C-type (bixbyite) Y₂O₃(111) without adsorbates, surface Y atom (bonded to 5 O, and to Cl of the adsorbate; 0.9 Å below the adsorbate-free surface's top heavy atom; one of 3 alike) beside reacted HCl (split into Cl (on Y) and H (on O)), adsorption density 0.52 nm⁻² by r2SCAN on r2SCAN+rVV10 geometries (remark: other products may be lower) -> Bader effective charge of yttrium in the ground state 2.21 e, Bader charge on core-ionised Y, counting the hole's positive charge 2.52 e, CLS_max − CLS_min for Y 3d5/2 over like atoms (initial state) 0.17 eV